First-principles data

Within DFT (PBEsol), cubic LaCs$_3$Br$_6$ in Fm$\bar{3}$m (on the lattice of Cs3ErBr6) is found to have a mean distance to the nearest neighbour of 3.176 Å and a mean distance from the La site to its 6 nearest neighbours of 2.850 Å. trigonal ordered MoSe$_{1.2}$Te$_{0.8}$ in P3m1 (on the lattice of Hf5Se6Te4) was studied in rev-vdW-DF2, where its mean distance to the nearest neighbour equals 2.682 Å and its mean distance from the Mo site to its 6 nearest neighbours equals 2.696 Å. Within DFT (PBE), YLuAl2O6 in P-3m1 (+1.6% biaxial strain in the (10-10) plane, other dimensions held) is found to have a mean distance to the nearest neighbour of 1.963 Å, a shortest distance from Y to its first shell of neighbours of 2.272 Å and a longest distance from Y to its first shell of neighbours of 2.282 Å. Within DFT (PBE), monoclinic Hg$_2$CdTe$_3$ in C2 (+3% uniaxial strain along [100], other dimensions held) is found to have a mean distance to the nearest neighbour of 2.741 Å, a shortest distance from Te to its first shell of neighbours of 2.715 Å and a longest distance from Te to its first shell of neighbours of 2.983 Å.